bare Au(111), reaction MoCl5 → MoCl4* + Cl* (dissociative adsorption), 1.16 nm² cell by r2SCAN+rVV10 => q_Bader of the reacting Au atom at the TS -0.20 e, q_Bader of the reacting Mo atom at the TS 1.67 e, q_Bader of the reacting Cl atom at the TS -0.43 e